First-principles data

## Zr3Al2N(210) surface (P4_132)
r2SCAN meta-GGA results
work function: 3.61 eV

## Sc2CO(10-14) surface (R-3m)
r2SCAN meta-GGA results
work function: 3.32 eV

## LiZrCu4(100) surface (F-43m)
r2SCAN meta-GGA results
work function: 3.74 eV

## Y5Ir3(301) surface (P4/ncc)
r2SCAN meta-GGA results
work function: 3.10 eV

## Ho5CuS4(31-2) surface (C2/m)
r2SCAN meta-GGA results
work function: 2.79 eV

## MnP-type PtGe (Pnma), (001) surface
r2SCAN meta-GGA results
work function: 4.76 eV

## Sc4SbS2 (Cmcm), (130) surface
r2SCAN meta-GGA results
work function: 3.34 eV

## Mg2Co3Si(02-21) surface (R-3m)
r2SCAN meta-GGA results
work function: 4.20 eV

## Ca3Au3In(114) surface (Cmcm)
r2SCAN meta-GGA results
work function: 3.30 eV

## ordered TiGe0.75Si0.25(100) surface (P2_1/m)
r2SCAN meta-GGA results
work function: 4.03 eV

## Sc10Ga3Sb3 (P-62m), (10-12) surface
r²SCAN+rVV10 results
work function: 3.82 eV

## NiAs-type IrSb(11-20) surface
r2SCAN meta-GGA results
work function: 4.97 eV

## Ca2Rh3Al5(121) surface (Ibam)
r2SCAN meta-GGA results
work function: 3.04 eV

## Sr2F5(110) surface (Ibam)
r²SCAN+rVV10 results
work function: 7.06 eV

## AlB2-type BaGa2(10-12) surface
r2SCAN meta-GGA results
work function: 2.45 eV

## MgAg7Zn4(010) surface (Cmmm)
r2SCAN meta-GGA results
work function: 4.55 eV